Simulation summary

We ran scalar-relativistic r2SCAN on an isolated Ru⁰–In⁰ atom pair (pair energy minus the sum of the isolated-atom energies, lowest state found) (remark: not checked against measurements) and found that its potential energy of interaction with the atoms 2.4 Å apart is -1.812 eV.
When an isolated Se⁰–Ta⁰ atom pair (pair energy minus the sum of the isolated-atom energies, lowest state found) is calculated with scalar-relativistic ωB97M-V (remark: not checked against measurements), the potential energy of interaction with the atoms 0.8 Å apart is 500.3 eV and the potential energy of interaction with the atoms 0.9 Å apart is 307.8 eV.
We ran scalar-relativistic CCSD(T) on an isolated Nb⁰–Hf⁰ atom pair (pair energy minus the sum of the isolated-atom energies, lowest state found) (remark: not checked against measurements; lacks spin-orbit coupling, which matters here) and found that its potential energy of interaction with the atoms 2.2 Å apart is -2.906 eV.
When an isolated Si⁰–Au⁰ atom pair (pair energy minus the sum of the isolated-atom energies, lowest state found) is calculated with scalar-relativistic PBE0 (remark: not checked against measurements), the potential energy of interaction with the atoms 2 Å apart is -2.472 eV.
We ran scalar-relativistic PBE0 on an isolated Mg⁰–Lu⁰ atom pair (pair energy minus the sum of the isolated-atom energies, lowest state found) (remark: not checked against measurements) and found that its potential energy of interaction with the atoms 2 Å apart is 3.727 eV, its potential energy of interaction with the atoms 2.2 Å apart is 2.030 eV, its potential energy of interaction with the atoms 2.4 Å apart is 1.086 eV, its potential energy of interaction with the atoms 2.6 Å apart is 0.291 eV, its potential energy of interaction with the atoms 2.8 Å apart is -0.141 eV and its potential energy of interaction with the atoms 3 Å apart is -0.341 eV.
When an isolated O⁰–Ag⁰ atom pair (pair energy minus the sum of the isolated-atom energies, lowest state found) is calculated with scalar-relativistic ωB97M-V (remark: not checked against measurements), the potential energy of interaction with the atoms 1.1 Å apart is 30.28 eV, the potential energy of interaction with the atoms 1.2 Å apart is 17.63 eV, the potential energy of interaction with the atoms 1.3 Å apart is 9.735 eV, the potential energy of interaction with the atoms 1.4 Å apart is 4.918 eV, the potential energy of interaction with the atoms 1.5 Å apart is 1.907 eV and the potential energy of interaction with the atoms 1.6 Å apart is 0.017 eV.
When an isolated Ne⁰–Tc⁰ atom pair (pair energy minus the sum of the isolated-atom energies, lowest state found) is calculated with scalar-relativistic LDA (remark: not checked against measurements), the potential energy of interaction with the atoms 0.2 Å apart is 8114.0 eV, the potential energy of interaction with the atoms 0.25 Å apart is 5030.0 eV, the potential energy of interaction with the atoms 0.3 Å apart is 3272.1 eV, the potential energy of interaction with the atoms 0.35 Å apart is 2232.5 eV, the potential energy of interaction with the atoms 0.4 Å apart is 1588.9 eV and the potential energy of interaction with the atoms 0.45 Å apart is 1164.8 eV.
When an isolated S⁰–V⁰ atom pair (pair energy minus the sum of the isolated-atom energies, lowest state found) is calculated with scalar-relativistic MP2 (remark: not checked against measurements), the potential energy of interaction with the atoms 0.5 Å apart is 792.0 eV, the potential energy of interaction with the atoms 0.6 Å apart is 470.5 eV, the potential energy of interaction with the atoms 0.7 Å apart is 294.8 eV, the potential energy of interaction with the atoms 0.8 Å apart is 178.4 eV, the potential energy of interaction with the atoms 0.9 Å apart is 106.3 eV and the potential energy of interaction with the atoms 1 Å apart is 64.53 eV.
When an isolated Nb⁰–Ba⁰ atom pair (pair energy minus the sum of the isolated-atom energies, lowest state found) is calculated with scalar-relativistic PBE0 (remark: not checked against measurements), the potential energy of interaction with the atoms 0.8 Å apart is 643.5 eV, the potential energy of interaction with the atoms 0.9 Å apart is 411.7 eV, the potential energy of interaction with the atoms 1 Å apart is 271.7 eV, the potential energy of interaction with the atoms 1.1 Å apart is 181.1 eV, the potential energy of interaction with the atoms 1.2 Å apart is 121.2 eV and the potential energy of interaction with the atoms 1.3 Å apart is 81.28 eV.
We ran scalar-relativistic LDA on an isolated Zr⁰–Tc⁰ atom pair (pair energy minus the sum of the isolated-atom energies, lowest state found) (remark: not checked against measurements) and found that its potential energy of interaction with the atoms 0.7 Å apart is 832.3 eV, its potential energy of interaction with the atoms 0.8 Å apart is 502.1 eV, its potential energy of interaction with the atoms 0.9 Å apart is 297.7 eV, its potential energy of interaction with the atoms 1 Å apart is 174.9 eV, its potential energy of interaction with the atoms 1.1 Å apart is 101.9 eV and its potential energy of interaction with the atoms 1.2 Å apart is 57.94 eV.
When an isolated pair of neutral F and K atoms (lowest electronic state found, relative to the separate atoms) is calculated with scalar-relativistic r2SCAN (remark: not checked against measurements), the potential energy of interaction with the atoms 0.125 Å apart is 8771.6 eV, the potential energy of interaction with the atoms 0.15 Å apart is 6457.7 eV, the potential energy of interaction with the atoms 0.2 Å apart is 3788.3 eV, the potential energy of interaction with the atoms 0.25 Å apart is 2377.1 eV, the potential energy of interaction with the atoms 0.3 Å apart is 1580.3 eV and the potential energy of interaction with the atoms 0.35 Å apart is 1107.7 eV.
We ran scalar-relativistic CCSD(T) on an isolated O⁰–Tc⁰ atom pair (pair energy minus the sum of the isolated-atom energies, lowest state found) (remark: not checked against measurements) and found that its potential energy of interaction with the atoms 0.3 Å apart is 2699.7 eV, its potential energy of interaction with the atoms 0.35 Å apart is 1831.7 eV, its potential energy of interaction with the atoms 0.4 Å apart is 1290.8 eV, its potential energy of interaction with the atoms 0.45 Å apart is 939.1 eV, its potential energy of interaction with the atoms 0.5 Å apart is 697.3 eV and its potential energy of interaction with the atoms 0.6 Å apart is 386.2 eV.